Simulation summary

* InHo₂ in No. 194: r²SCAN (remark: 4f moments left out) fractional change in magnetic moment per fractional change in volume 0.00, bulk modulus −V(∂P/∂V) 58.9 GPa
* LaMo(PO4)2 in P-3m1: r2SCAN+U fractional change in magnetic moment per fractional change in volume 0.08, bulk modulus −V(∂P/∂V) 123 GPa
* AuCo₂FeN in No. 123: r²SCAN fractional change in magnetic moment per fractional change in volume 0.49, bulk modulus −V(∂P/∂V) 205 GPa
* cubic Laves phase Fe₂Y: r²SCAN fractional change in magnetic moment per fractional change in volume 0.88, bulk modulus −V(∂P/∂V) 93.8 GPa
* CrMoAs₃ in No. 12: r²SCAN fractional change in magnetic moment per fractional change in volume 1.51, bulk modulus −V(∂P/∂V) 90.0 GPa
* IrMnCrGe in No. 216: r²SCAN fractional change in magnetic moment per fractional change in volume 1.93, bulk modulus −V(∂P/∂V) 135 GPa
* MnCoRhSi in F-43m: r²SCAN fractional change in magnetic moment per fractional change in volume 0.30, bulk modulus −V(∂P/∂V) 222 GPa
* Co₄GdB in No. 191: r²SCAN fractional change in magnetic moment per fractional change in volume 0.67, bulk modulus −V(∂P/∂V) 158 GPa
* V₅S₄ in No. 87: r²SCAN fractional change in magnetic moment per fractional change in volume 3.98, bulk modulus −V(∂P/∂V) 54.0 GPa
* AlMnMoC in No. 164: r²SCAN fractional change in magnetic moment per fractional change in volume 0.95, bulk modulus −V(∂P/∂V) 168 GPa
* Ti₂LiO₄ in No. 10: r2SCAN+U fractional change in magnetic moment per fractional change in volume 1.02, bulk modulus −V(∂P/∂V) 129 GPa
* Ga₂Cu₂Sc₃ in No. 71: r²SCAN fractional change in magnetic moment per fractional change in volume -1.70, bulk modulus −V(∂P/∂V) 89.4 GPa
* Ni₂Fe₃ in No. 123: r²SCAN fractional change in magnetic moment per fractional change in volume 0.57, bulk modulus −V(∂P/∂V) 187 GPa; vs experimental value: Fe0.60Ni0.40 (alloy, Fm-3m): bulk modulus = 129 GPa (paramagnetic-state modulus)
* Al₄PdMn₃ in No. 47: r²SCAN fractional change in magnetic moment per fractional change in volume 1.14, bulk modulus −V(∂P/∂V) 107 GPa
* Co₄Fe₃Mn in No. 229: r²SCAN fractional change in magnetic moment per fractional change in volume 0.31, bulk modulus −V(∂P/∂V) 201 GPa
* Gd₃WO₉B in No. 173: r²SCAN fractional change in magnetic moment per fractional change in volume 0.02, bulk modulus −V(∂P/∂V) 134 GPa
* VTi₅N₃ in No. 65: r²SCAN fractional change in magnetic moment per fractional change in volume 5.34, bulk modulus −V(∂P/∂V) 216 GPa
* CrThB₄ in No. 55: r²SCAN fractional change in magnetic moment per fractional change in volume 2.19, bulk modulus −V(∂P/∂V) 213 GPa
* Mn4GaAl3 in Pmmm: r²SCAN fractional change in magnetic moment per fractional change in volume 0.93, bulk modulus −V(∂P/∂V) 98.2 GPa
* Pt₅Rh₂Ni₅ in No. 12: r²SCAN fractional change in magnetic moment per fractional change in volume 1.09, bulk modulus −V(∂P/∂V) 234 GPa
* Sn₂MnBiSe₅ in No. 36: r2SCAN+rVV10 fractional change in magnetic moment per fractional change in volume 0.10, bulk modulus −V(∂P/∂V) 22.5 GPa
* Co₆ZrSc₅ in No. 65: r²SCAN fractional change in magnetic moment per fractional change in volume 2.01, bulk modulus −V(∂P/∂V) 107 GPa
* GaV₆P in No. 200: r²SCAN fractional change in magnetic moment per fractional change in volume 0.04, bulk modulus −V(∂P/∂V) 200 GPa
* CaMnTi₈P₁₂O₄₈ in No. 148: r2SCAN+U fractional change in magnetic moment per fractional change in volume 0.00, bulk modulus −V(∂P/∂V) 88.2 GPa
* Ir₆MnMo in No. 123: r²SCAN fractional change in magnetic moment per fractional change in volume 0.72, bulk modulus −V(∂P/∂V) 322 GPa
* Ba2SrAs in R3m: r2SCAN+rVV10 fractional change in magnetic moment per fractional change in volume -0.43, bulk modulus −V(∂P/∂V) 12.9 GPa
* MnCaBa₂N₄ in No. 61: r²SCAN fractional change in magnetic moment per fractional change in volume 0.38, bulk modulus −V(∂P/∂V) 69.1 GPa
* Cr₂WNb in No. 225: r²SCAN fractional change in magnetic moment per fractional change in volume 11.0, bulk modulus −V(∂P/∂V) 233 GPa
* Ni₁₂GdB₆ in No. 166: r²SCAN fractional change in magnetic moment per fractional change in volume -0.01, bulk modulus −V(∂P/∂V) 212 GPa
* FeCsBP₃O₁₁ in No. 62: r2SCAN+U fractional change in magnetic moment per fractional change in volume 0.01, bulk modulus −V(∂P/∂V) 89.3 GPa
* Pd₅NbTi₆ in No. 71: r²SCAN fractional change in magnetic moment per fractional change in volume 15.3, bulk modulus −V(∂P/∂V) 158 GPa
* Ga₃PdNi₄La₂ in No. 115: r²SCAN fractional change in magnetic moment per fractional change in volume 1.53, bulk modulus −V(∂P/∂V) 109 GPa